Simulation summary

Formula	Symmetry	Method	Result
NaNS2O4F2	P21/c	r2SCAN	effective mass of electrons at an angle of 2° to the normal of the (100) plane 0.66 mₑ; me* perpendicular to that axis 0.64 mₑ
LaTaO₄	C2/c	r2SCAN+SOC	valence-band spin splitting 0.00 meV; linear spin-splitting coefficient for holes 0.00 eV Å; spin splitting ΔCB 0.00 meV; spin-splitting parameter α of the conduction band 0.00 eV Å